{"compound": "B4C3", "space_group": "P63/m, #176", "method": "DFT-r2SCAN", "magnetic moment [μB per atom]": 0.0}
{"compound": "Rb2CuMnBr6", "space_group": "P4/mnc", "method": "r2SCAN+U+rVV10", "magnetic moment [μB per atom]": 0.4}